Simulation summary

r²SCAN+rVV10 predicts that polar orthorhombic (Pca21) Hf0.5Zr0.5O2 with Ge on 6.25% of the cation sites and Ce on 6.25% of the cation sites (stress-free, one quasi-random Hf14Zr14Ge2Ce2O64 cell) has a mean Bader charge on Ge atoms of 2.50 e, a mean Bader charge on Hf atoms of 2.73 e, a mean Bader charge on Zr atoms of 2.69 e, a mean Bader charge on Ce atoms of 2.42 e and a mean Bader charge on O atoms of -1.34 e.